Computed values

Within r2SCAN+rVV10, the reaction Bi (adatom) + P (top layer) → Bi (top layer) + P (adatom) (incorporation of an adatom) on bare GaP(110) surface (1.25 nm² supercell) is found to have a Bader charge of the Bi adatom of 0.20 e and a top-layer Bi Bader charge of -0.04 e.